compound, system, functional, remark, result
atomic H adsorbed on Mo(321) precovered with 6.3 Br per nm², 1.11 nm² cell, rev-vdW-DF2, this method missed its lab check on clean surfaces, formation energy E_f with respect to gaseous H₂ -0.65 eV; shift in adsorption energy vs. the clean surface (positive if weaker) 0.11 eV
CH₃CHI adsorbed on Ir(111) with a precoverage of 2.9 PF₃ nm⁻², 1.03 nm² cell, optB88-vdW//rev-vdW-DF2, the same calculation in rev-vdW-DF2 missed its lab check on clean surfaces; an adsorbed state may be short-lived, "formation energy relative to CH₄(g), HI(g) and H₂(g) 0.60 eV"
interstitial H near the interface of nitrided SiO2 on 4H-SiC(11-20), "2.1 Å into the amorphous SiO2 from interface 1, bonded to 1 N at charge +1, bonded to 1 Si at charge -1, Fermi level at the VBM of 4H-SiC, against H2 molecules", DFT-HSE06, one site in one model; its rebonding leaves an atom further out short of a bond; not checked against measurements, formation energy of the defect with charge q = 0 2.15 eV
Rh(hfac) adsorbed on Rh(100), hfac: hexafluoroacetylacetonate, rev-vdW-DF2, this method missed its lab check; a bond is so stretched that an adsorbate may be little more than its pieces, E_f [Rh(s)/H₂O(g)/CH₄(g)/HF(g)/H₂(g) references] 8.76 eV
HCOO adsorbed on the (101̄5) surface of ruthenium precovered with 1.2 dmbd per nm², "1.69 nm² cell, dmbd: 2,3-dimethylbutadiene", optB88-vdW//rev-vdW-DF2, the same calculation in rev-vdW-DF2 missed its lab check on clean surfaces, "formation energy relative to H₂O(g), CH₄(g) and H₂(g) -0.13 eV"